Calculated properties

We ran ωB97M-V//ωB97X-D3(BJ) on the pyridine-loss channel leading to Pt(CO)2⁻ in gas-phase DEA to Pt(CO)2·py (py: pyridine) (remark: not checked against measurements) and found that its thermochemical onset at 0 K is -0.26 eV.